rhombohedral NaAsF₆ / r²SCAN / isochoric specific heat at 298 K 0.737 J/(g K)
MnZrF₆ [R3̄, #148] / r²SCAN+U / isochoric specific heat at 298 K 0.656 J/(g K)
Na2NiF5 [C2/c] / r²SCAN+U / isochoric specific heat at 298 K 0.841 J/(g K)
CsCl-type KBr / r²SCAN+rVV10 / isochoric specific heat at 298 K 0.412 J/(g K)
wurtzite GaP / r²SCAN / isochoric specific heat at 298 K 0.431 J/(g K)
Sc2Se2S [Immm] / r²SCAN / isochoric specific heat at 298 K 0.415 J/(g K)
scheelite-type LaAsO₄ / r²SCAN / isochoric specific heat at 298 K 0.403 J/(g K)
Cu₂CoF₆ [Cc, #9] / r²SCAN+U / isochoric specific heat at 298 K 0.637 J/(g K)